Simulation summary

| Formula | Symmetry | Theory | Remark | Compression modulus [GPa] |
|---|---|---|---|---|
| AuTa5 | Cmmm, orthorhombic | SevenNet-l3i5 (machine-learned potential) | - | 194 |
| NiLaGe | P63/mmc, hexagonal | PET-OMat-S (machine-learned potential) | - | 83 |
| NbCoCuIn | F-43m | MACE-MPA-0 (machine-learned potential) | - | 172 |
| ZnCdSiGeAs4 | I-4, tetragonal | PET-MAD-S 1.6+D3(BJ) (machine-learned potential) | - | 67 |
| AgBSe2 | I-42d, tetragonal | MACE-MPA-0 (machine-learned potential) | doubtful: the cell is unstable against strain in DFT | 72 |
| MoWTi4Al6 | Cm | PET-MAD-S 1.6 (machine-learned potential) | doubtful: it relaxed to a cell whose proportions differ from the given one's by over 8% | 126 |
| GaAu2BaSi | P4/nmm, tetragonal | DFT (PBEsol) | - | 86 |
| Ca4Sr4SiGe3 | I4mm, tetragonal | DFT (r2SCAN) | - | 34 |